According to DFT (PBEsol), the neutral oxygen vacancy (V_O) (site 1 of 3) in IrSr3O6 (No. 14) (40-atom cell) (remark: not the ground state) has a net spin magnetic moment per cell of 10 Bohr magnetons and a largest local magnetic moment (spin contribution) of 1.222 Bohr magnetons.
According to optB88-vdW, a neutral platinum-on-silicon antisite (Pt_Si) in ordered TiPtGe0.6Si0.4 (No. 44) (30-atom cell) (remark: doubtful: the moment doesn't fit the electron count, so bands are partly filled on this k-mesh) has a net spin magnetic moment per cell of 0.759 Bohr magnetons and a largest local magnetic moment (spin contribution) of 0.103 Bohr magnetons.
At the DFT (r2SCAN) level, cobalt incorporated on the ruthenium sublattice (Co_Ru) in RuY3O7 (No. 20) (1 in 4) (remark: not the ground state) shows a net spin magnetic moment per cell of 11 Bohr magnetons and a largest local magnetic moment (spin contribution) of 1.784 Bohr magnetons.
According to DFT (LDA), the neutral hydrogen vacancy (V_H) in cubic antiperovskite Na3TeH (40-atom cell) (remark: doubtful) has a net spin magnetic moment per cell of 0.000 Bohr magnetons and a largest local magnetic moment (spin contribution) of 0.000 Bohr magnetons.
According to DFT (r2SCAN), N substituting for O in Ba2LaTaO6 (R-3) (1 in 18) has a net spin magnetic moment per cell of 1 Bohr magnetons and a largest local magnetic moment (spin contribution) of 0.689 Bohr magnetons.
According to r²SCAN+rVV10, the neutral manganese vacancy (V_Mn) in ZnMnSr2O2S2 (No. 8) (32-atom cell) has a net spin magnetic moment per cell of 5 Bohr magnetons and a largest local magnetic moment (spin contribution) of 3.546 Bohr magnetons.
According to PBEsol+D3(BJ), antimony incorporated on the zinc sublattice (Sb_Zn) in ZnBa2O2Cl2 (No. 12) (1 in 6) has a net spin magnetic moment per cell of 1.003 Bohr magnetons and a largest local magnetic moment (spin contribution) of 0.282 Bohr magnetons.
According to DFT (r2SCAN), zirconium incorporated on the zinc sublattice (Zr_Zn) in wurtzite ZnS (No. 186) (1 in 18) has a net spin magnetic moment per cell of 2 Bohr magnetons and a largest local magnetic moment (spin contribution) of 1.024 Bohr magnetons.
According to hybrid DFT (HSE06), iron incorporated on the copper sublattice (Fe_Cu) in MnCuBr6 (No. 12) (1 in 4) has a net spin magnetic moment per cell of 21 Bohr magnetons and a largest local magnetic moment (spin contribution) of 3.991 Bohr magnetons.
At the PBEsol+D3 level, aluminum incorporated on the tin sublattice (Al_Sn) in SnS2 (No. 122) (1 in 10) shows a net spin magnetic moment per cell of 0.980 Bohr magnetons and a largest local magnetic moment (spin contribution) of 0.132 Bohr magnetons.
According to DFT (r2SCAN), a neutral Fr vacancy in FrLuO2 (P63/mmc) (32-atom cell) (remark: doubtful: the moment doesn't fit the electron count, so bands are partly filled on this k-mesh) has a net spin magnetic moment per cell of 0.889 Bohr magnetons and a largest local magnetic moment (spin contribution) of 0.054 Bohr magnetons.
According to r²SCAN+D4, barium incorporated on the rubidium sublattice (Ba_Rb) in BeRbCl3 (No. 12) (1 in 6) has a net spin magnetic moment per cell of 1 Bohr magnetons and a largest local magnetic moment (spin contribution) of 0.286 Bohr magnetons.